Calculated properties

rev-vdW-DF2 run on orthorhombic BPt2 (#70) finished: average DOS within approximately ±0.4 eV of the Fermi level = 0.310 states/eV per atom
HSE06 run on hexagonal Al3Ir (#194), bismuth dopant on an iridium site, with 25% bismuth finished: average DOS within approximately ±0.4 eV of the Fermi level = 0.203 states/eV per atom
LDA run on cubic CuTa3 (#223) finished: average DOS within approximately ±0.4 eV of the Fermi level = 1.126 states/eV per atom
HSE06+D3(BJ) run on orthorhombic PdTaTe5 (#63) finished: average DOS within approximately ±0.4 eV of the Fermi level = 0.241 states/eV per atom
r2SCAN run on monoclinic Al3AsNSb (#8), neutral nitrogen vacancy (site 1 of 2), supercell of 36 atoms finished: average DOS within approximately ±0.4 eV of the Fermi level = 0.162 states/eV per atom
r2SCAN run on tetragonal Al5Ni (#140) finished: average DOS within approximately ±0.4 eV of the Fermi level = 0.267 states/eV per atom
PBEsol run on orthorhombic Pd3Ti2V4 (#42) finished: average DOS within approximately ±0.4 eV of the Fermi level = 1.380 states/eV per atom, E_mix (ref. Ti2Pd and V2Pd, both I4/mmm) = 19.91 meV per atom
PBEsol run on IrCoCu2Al6 (P3m1), Mn substituting for Ir, 1 in 4 finished: average DOS within approximately ±0.4 eV of the Fermi level = 0.375 states/eV per atom
HISS+SOC run on hexagonal N4Nb2TaV (#187) (remark: doubtful: the average over energy may be far from the value at the Fermi level itself, and can even change the other way) finished: average DOS within approximately ±0.4 eV of the Fermi level = 0.041 states/eV per atom
HISS run on hexagonal CGe3Mo5 (#193), tungsten dopant on a molybdenum site (8-fold site), on 1 of 20 sublattice sites finished: average DOS within approximately ±0.4 eV of the Fermi level = 0.474 states/eV per atom
r2SCAN+SOC run on Ni3Bi2Se2 (I213), P substituting for Se, 1 in 8 finished: average DOS within approximately ±0.4 eV of the Fermi level = 0.437 states/eV per atom
LDA run on tetragonal Ge3Ir4MgSr2 (#115), neutral carbon interstitial, supercell of 30 atoms finished: average DOS within approximately ±0.4 eV of the Fermi level = 0.393 states/eV per atom
r2SCAN run on Sc4SiSe3 (I4/mmm), neutral Si vacancy, 32-atom cell finished: average DOS within approximately ±0.4 eV of the Fermi level = 0.488 states/eV per atom
rMS-RPBEl run on cubic ordered FeGa0.5Al0.5 (#221) finished: average DOS within approximately ±0.4 eV of the Fermi level = 0.837 states/eV per atom, spin polarisation near the Fermi level = -60.19 %, maximum local spin moment = 0.782 μB
HSE06 run on tetragonal IrRhY2 (#123) finished: average DOS within approximately ±0.4 eV of the Fermi level = 0.326 states/eV per atom
r2SCAN+D3(BJ) run on tetragonal AsCuGeZr (#129), silicon dopant on a germanium site, with 12.5% silicon finished: average DOS within approximately ±0.4 eV of the Fermi level = 0.155 states/eV per atom
LDA run on rhombohedral As13BrLa26Te12 (#146) finished: average DOS within approximately ±0.4 eV of the Fermi level = 0.491 states/eV per atom
r2SCAN run on cubic GaRhV6 (#200), silver dopant on a rhodium site, on 1 of 4 sublattice sites finished: average DOS within approximately ±0.4 eV of the Fermi level = 1.099 states/eV per atom
HSE06 run on tetragonal FeMoV2 (#123), neutral molybdenum-on-vanadium antisite, supercell of 32 atoms finished: average DOS within approximately ±0.4 eV of the Fermi level = 0.412 states/eV per atom
PBEsol run on tetragonal Au4Ba3La (#123), platinum dopant on a gold site (8-fold site), on 1 of 16 sublattice sites finished: average DOS within approximately ±0.4 eV of the Fermi level = 0.712 states/eV per atom
rev-vdW-DF2 run on tetragonal AlGa4Ir (#140) finished: average DOS within approximately ±0.4 eV of the Fermi level = 0.358 states/eV per atom
LDA run on Ba2Mg2Ga (C2/c) finished: average DOS within approximately ±0.4 eV of the Fermi level = 0.742 states/eV per atom
HSE06 run on orthorhombic CuGe4Zr2 (#63), silicon dopant on a germanium site (site 3 of 4), with 6.25% silicon finished: average DOS within approximately ±0.4 eV of the Fermi level = 0.257 states/eV per atom
HSE06 run on orthorhombic Al3CaFe2 (#63), neutral aluminum vacancy (7-fold site), supercell of 24 atoms finished: average DOS within approximately ±0.4 eV of the Fermi level = 0.326 states/eV per atom, spin polarisation near the Fermi level = -4.47 %, total spin magnetic moment of the cell = 19.46 μB, maximum local spin moment = 2.796 μB